First-principles data

1. Ti(0001) with a terrace Cl density of 0.8 per nm², etch step *TiCl2 + *Cl → TiCl3(g) (the Ti is an adatom, and takes Cl from the terrace), lateral cell area of 1.19 nm²: r2SCAN+rVV10 (remark: not checked against measurements; other bonds change too; r2SCAN+rVV10's magnetism here may be an artefact; the open-shell product is less sure) overall barrier (largest rise from any state to a later one, desorption included) 5.04 eV
2. nitrogen ingress at the (100) face of iridium, N coverage 1.7 × 10¹⁴ cm⁻², on-surface → subsurface (to 2.15 Å depth), lowest-energy site for each: RPBE on rescaled rev-vdW-DF2 geometries (remark: the real surface reconstructs, unlike this one) overall barrier (without zero-point energy) 2.41 eV
3. Pt(111) with a terrace F density of 3.7 per nm², etch step *PtF2 + *F → PtF3(g) (the Pt is an adatom, and takes F from the terrace), lateral cell area of 1.07 nm²: r2SCAN+rVV10 (remark: not checked against measurements; its electronic state is in doubt; the open-shell product is less sure) overall barrier (largest rise from any state to a later one, desorption included) 3.68 eV
4. H-terminated Si(001)-(2×1) with rebonded SB steps, reaction Cl(g) + H* → HCl(g) (abstraction by a radical) at a surface Si atom that is rebonded to a step, 4.73 nm² slab cell: rev-vdW-DF2//r2SCAN+rVV10 (remark: r2SCAN+rVV10 missed its lab check on barriers; no saddle was found; the barrier from the intact adsorbed state is unknown; the path is probably at a poor site) overall barrier (largest rise from any state to a later one, desorption included) 0.24 eV
5. Si0.5Ge0.5 (100) (2x1, H termination, 1 H/dimer atom), reaction Si-H* + Ti(OiPr)4 → Si-Ti(OiPr)3* + iPrOH (ligand exchange on a hydrogen-ended surface), 1.22 nm² slab cell: rev-vdW-DF2//r2SCAN+rVV10 (remark: not checked against measurements; one random arrangement of the alloy) overall barrier (largest rise from any state to a later one, desorption included) 1.13 eV
6. inward C diffusion step at the Al3Sc(111) surface terminated by Al and Sc, C coverage 1.1 × 10¹⁴ cm⁻², on-surface → subsurface (to 2.15 Å depth), lowest-energy site for each: RPBE on rescaled rev-vdW-DF2 geometries (remark: not checked against measurements) overall barrier (without zero-point energy) 0.74 eV
7. hydroxylated α-quartz SiO2(0001) (9.7 geminal silanols/nm²), etch step (*O)2Si(OH)2 + H2O(g) + NH3(g) → (*O)Si(OH)3 + *OH + NH3(g) (H2O breaking the Si-O back bond, with NH3 as the proton's relay), periodic slab with a lateral area of 1.44 nm²: HSE06-D3(BJ)//r2SCAN+rVV10 with a CCSD(T) cluster correction (remark: r2SCAN+rVV10 missed its lab check on barriers; a better way to the gas may need less) overall barrier (largest rise from any state to a later one, desorption included) 1.68 eV
8. outward diffusion of C at the Rh(110) surface, 1.6 C atoms/nm², from its most stable site 2.15 to 4.3 Å deep to that up to 2.15 Å deep: BEEF-vdW on rescaled rev-vdW-DF2 geometries overall barrier (without zero-point energy) 1.49 eV